Simulation summary

We ran BEEF-vdW on the Ru-Co-Ni-Al compound Ru2Co3NiAl6 (Pmmm) and found that its electronic DOS in a window of about ±0.4 eV centered on the Fermi energy is 0.442 states/eV per atom.

When the Ta-Mo-Ru-Pt compound TaMoRu3Pt3 (P-6m2) is calculated with TM, the electronic DOS in a window of about ±0.4 eV centered on the Fermi energy is 0.617 states/eV per atom.

When a neutral C vacancy (next to 2 Ta and 4 Ti) in titanium tantalum carbide Ti5Ta3C4 (R3m) (24-atom cell) is calculated with r2SCAN meta-GGA, the electronic DOS in a window of about ±0.4 eV centered on the Fermi energy is 0.641 states/eV per atom.

We ran HSE06 hybrid DFT on a neutral vanadium vacancy in vanadium tin sulfide VSnS4 (P21/c) (24-atom cell) and found that its electronic DOS in a window of about ±0.4 eV centered on the Fermi energy is 0.239 states/eV per atom, its spin polarisation near the Fermi level is -4.93 %, its cell spin magnetic moment is 2.942 Bohr magnetons and its largest on-site spin moment is 1.962 Bohr magnetons.

When substitutional Se on the Te site in Sc2GeTe (R3m) (1 in 7) is calculated with vdW-DF3-opt1, the electronic DOS in a window of about ±0.4 eV centered on the Fermi energy is 0.370 states/eV per atom.

We ran r²SCAN+D3(BJ) on Ga substituting for Ti in ZrTiSe3Te (P3m1) (1 in 4) and found that its electronic DOS in a window of about ±0.4 eV centered on the Fermi energy is 0.199 states/eV per atom.

We ran HISS on the Rh-Pt-Ga compound RhPtGa4 (P4/mmm) (remark: doubtful) and found that its electronic DOS in a window of about ±0.4 eV centered on the Fermi energy is 0.389 states/eV per atom.

When the molybdenum nickel phosphide MoNiP (P-62m) is calculated with DFT-LDA, the electronic DOS in a window of about ±0.4 eV centered on the Fermi energy is 0.667 states/eV per atom.

We ran r2SCAN meta-GGA on substitutional Ga on the Al site in La-Ag-Al compound LaAg6Al2 (P4/mmm) (1 in 8) and found that its electronic DOS in a window of about ±0.4 eV centered on the Fermi energy is 0.404 states/eV per atom.

When a neutral Hf vacancy (next to 6 Hf, 1 Sc and 5 Zr) in Sc-Hf-Zr compound Sc3Hf4Zr4 (P-1) (44-atom cell) is calculated with DFT (PBEsol), the electronic DOS in a window of about ±0.4 eV centered on the Fermi energy is 1.350 states/eV per atom.

We ran DFT (PBEsol) on S substituting for O (next to 3 Fe and 1 Zn) in Zn2VFe3O8 (R-3m) (1 in 16) and found that its electronic DOS in a window of about ±0.4 eV centered on the Fermi energy is 0.550 states/eV per atom, its spin polarisation near the Fermi level is -5.50 %, its cell spin magnetic moment is 25.36 Bohr magnetons and its largest on-site spin moment is 3.614 Bohr magnetons.

We ran LDA (VWN) on the hafnium zirconium titanium arsenide HfZrTi2As2 (Cmcm) and found that its electronic DOS in a window of about ±0.4 eV centered on the Fermi energy is 0.608 states/eV per atom.